- KCrH3 in Pm-3m, cubic: PBE (remark: doubtful) density of states within about 0.2 eV of the Fermi energy 0.121 states/eV per atom, spin polarization around the Fermi energy 99.56 %
- MnFe2Ni3 in P2/m, monoclinic: WC density of states within about 0.2 eV of the Fermi energy 1.011 states/eV per atom, spin polarization around the Fermi energy 24.85 %, maximum spin magnetic moment on a single atom 2.409 μ_B